According to r2SCAN+rVV10, a neutral As atom on C's site in clean 2×1-reconstructed diamond(001) (cell cross-section 1.01 nm² parallel to the surface) (remark: a carrier lies partly on the slab's underside; includes a rearrangement of the surface; its electronic state is in doubt; the reference's carrier lies at the surface, so it depends on that one's depth) has a Bader charge of the As atom (in the third atomic layer (under a dimer row)) of 1.78 e.
At the r2SCAN+rVV10 level, a neutral As atom on N's site in GaN (000-1) face covered with adsorbed hydrogen (three-quarters of the surface atoms H-terminated, A = 1.05 nm² per cell) shows a Bader charge of the As atom (in the top atomic layer (a covered site)) of -0.47 e, a Bader charge of the As atom (in the top atomic layer (a threefold site)) of -0.89 e, a Bader partial charge on arsenic in the 3rd atomic layer of -1.04 e and a Bader charge of As in layer 5 of -1.02 e.